Simulation summary

| crystal | symmetry | case | functional | remark | result |
|---|---|---|---|---|---|
| Al$_7$As$_3$Sb$_4$ | R3m | neutral point defect v$_{\mathrm{Sb}}$ (site 3 of 4), 42-atom supercell | r²SCAN | - | average nearest-neighbor outward relaxation at the defect site -0.454 Å; largest host-atom relaxation distance 0.681 Å |
| In3Al4P4Sb3 | R3m | neutral Al interstitial, 42-atom cell, from the pure elements | LDA | doubtful: it includes the strain energy of another functional's geometry | formation enthalpy 0.77 eV |
| ordered Mg$_{1.5}$Zn$_{0.5}$ScAu | P-4m2 | point defect Ni$_{\mathrm{Zn}}$, substitution level 1/4 | r²SCAN | - | a 4.684 Å; cell parameter along the c axis 6.723 Å; average distance from the dopant site to its 8 nearest neighbors 2.766 Å; relative change in mean atomic volume -0.690 % |
| BiInO$_3$ | Pna2$_1$ | (100) surface, slab thickness = 6.0 Å | HSEsol | - | calculated minimum direct band gap 3.749 eV |
| Au | Im-3m | Rh substituting for Au, 1 in 32 | r2SCAN-L | - | DOS within ~0.4 eV of E$_F$ 0.364 states/eV per atom |
| triclinic Mo3ReS6Te2 | P1 | point defect As_S (site 6 of 6), 1 out of 12 | rVV10 | - | substitution energy E$_{sub}$ 0.81 eV |
| L12 AuCu$_3$ | - | point defect Re$_{\mathrm{Au}}$, substitution level 1/8 | r²SCAN | - | substitution energy E$_{sub}$ 1.96 eV |
| ordered GeSb$_2$Se$_{1.5}$Te$_{2.5}$ | Cm | point defect As$_{\mathrm{Se}}$ (next to 3 Sb), substitution level 1/9 | r2SCAN+rVV10 | - | a 7.156 Å; cell parameter along the b axis 4.149 Å; cell parameter along the c axis 27.22 Å; average distance from the dopant site to its 3 nearest neighbors 2.749 Å; relative change in mean atomic volume -1.257 % |
| InSn$_2$ | - | slab cut parallel to the (001) plane, thickness of about 7 Å, with substitution of the outermost Sn by Pb | HSE | doubtful | DOS within ~0.2 eV of E$_F$ 0.573 states/eV per atom |
| YNi$_2$Cu$_4$ | - | slab cut parallel to the (101) plane, about 8 Å thick, orientation given in the ordered crystal's axes, with silver in place of the outermost copper | r²SCAN | - | DOS within ~0.2 eV of E$_F$ 0.553 states/eV per atom |
| Co$_3$Pt$_5$ | P4/mmm | - | HSEsol | doubtful: the cells may be in different spin or electronic states, so their differences needn't come from the stated change | total magnetic moment per atom 0.99 μB/atom |
| PdPS | Pbcn | sheet, 1 layer | SCAN+rVV10 | - | electron affinity χ 4.47 eV |
| LaPd$_2$Au | Pmma | point defect Ba$_{\mathrm{La}}$, substitution level 1/8 | GGA-PBEsol | - | DOS within ~0.4 eV of E$_F$ 0.385 states/eV per atom |
| HfZrSn | Pnma | (010) surface, 9.6 Å film | HISS+SOC | - | DOS within ~0.2 eV of E$_F$ 0.791 states/eV per atom |
| ordered Ga$_{0.2}$Al$_{0.8}$P$_{0.4}$Sb$_{0.6}$ | Cm | (010) surface, slab thickness = 8.3 Å | GGA-PBEsol | - | electron affinity χ 4.27 eV |
| MgBeSn2P4 | I-4 | In substituting for Mg, 1 in 4 | HSE | doubtful: it includes the strain energy of another functional's geometry | substitution energy E$_{sub}$ 1.67 eV |
| Bi$_2$Fe$_4$O$_9$ | Pbam | point defect P$_{\mathrm{O}}$ (site 1 of 4), substitution level 1/18 | r²SCAN | not the ground state; doubtful: the run may have ended in a false, metastable or unconverged electronic or spin state | substitution energy E$_{sub}$ 4.60 eV |
| GeO$_2$ | - | slab cut parallel to the (001) plane, thickness of about 10 Å, with substitution of the outermost O by Te | HSE | - | electron affinity χ 3.65 eV |
| Y$_2$Cu$_2$Ga | Immm | (100) surface, slab thickness = 4.1 Å | GGA-PBEsol | - | DOS within ~0.2 eV of E$_F$ 0.818 states/eV per atom |
| ZnGaAsS | R3m | (11-20) surface, 9.8 Å film | r2SCAN+D3(BJ) | - | electron affinity χ 3.69 eV |
| ordered Al$_{0.1}$In$_{0.3}$Ga$_{0.6}$P | P1 | - | HSE | - | hole effective mass (harmonic mean over directions) 0.280 m0; mixing enthalpy with respect to Imm2 In$_2$Ga$_3$P$_5$ and Imm2 Al$_2$Ga$_3$P$_5$ 0.608 meV atom⁻¹ |
| Y$_2$Pd$_6$Sb$_3$ | P-62m | - | HSE | - | DOS within ~0.4 eV of E$_F$ 0.345 states/eV per atom |
| BaAu2GeTe4 | I222 | - | optPBE-vdW | doubtful: it includes the strain energy of another functional's geometry | ΔH$_f$ -0.51 eV per atom |
| ordered Mg$_{0.25}$Cd$_{0.75}$Se | P3m1 | neutral point defect v$_{\mathrm{Mg}}$, 32-atom supercell, referenced to the pure elements | r²SCAN | - | formation enthalpy 5.34 eV |
| SrZn4Si3 | P4/mmm | neutral Si-on-Zn antisite, 32-atom cell | BEEF-vdW | - | DOS within ~0.4 eV of E$_F$ 0.208 states/eV per atom |
| Hf$_2$CN$_4$ | P-3m1 | (11-20) surface, slab thickness = 3.5 Å | optB88-vdW | - | specific surface energy 1.43 J m⁻² |
| TaPt$_{12}$Al$_3$ | P4/mmm | neutral point defect Pt$_{\mathrm{Al}}$ (site 2 of 2), 32-atom supercell | r²SCAN | - | DOS within ~0.4 eV of E$_F$ 0.552 states/eV per atom |
| Ta$_8$Mo | I4/mmm | (101) surface, slab thickness = 12.3 Å | GGA-PBEsol | - | specific surface energy 2.96 J m⁻² |
| In$_2$AlN$_3$ | R3 | point defect As$_{\mathrm{N}}$ (site 2 of 4), substitution level 1/24 | r²SCAN | - | a 5.906 Å; cell parameter along the c axis 16.80 Å; average distance from the dopant site to its 4 nearest neighbors 2.405 Å; relative change in mean atomic volume 2.916 % |
| MnSn | P6/mmm | (10-11) surface, slab thickness = 7.4 Å | optB86b-vdW | - | total magnetic moment per atom 1.41 μB/atom |
| Zr6CN | P-31c | neutral N vacancy, 32-atom cell | GGA-PBEsol | - | DOS within ~0.4 eV of E$_F$ 0.939 states/eV per atom |
| Sb3Se4 | R-3m | neutral Se vacancy (3-fold site), 49-atom cell | HSE06+D3(BJ) | - | DOS within ~0.4 eV of E$_F$ 0.291 states/eV per atom |